Compound, Symmetry, Method, Colour CIELAB (L*), Colour CIELAB (a*), Colour CIELAB (b*), Colour CIELAB (C*)
Pd₈Cu₂In, C2/m, DFT (r2SCAN), 83, 1, 4, 4
Y2RhPd, Fm-3m, DFT (r2SCAN), 74, 3, 11, 11
Mg₄Cu₂Ga₅, P2/m, DFT (r2SCAN), 92, -2, 2, 3
Ca₂Cu₃AgAl₄, P-4m2, DFT (r2SCAN), 88, -2, 10, 10
MgNi₂Ga₂, P-3m1, DFT (r2SCAN), 68, 14, -7, 15
MgZrSn, Pnma, DFT (r2SCAN), 75, 2, -4, 4
Hf₃Au₂Al₄, C2/m, DFT (r2SCAN), 76, 1, 3, 3
Zr₃NbC₄, R-3m, DFT (r2SCAN), 70, 0.00, 0.00, 0.00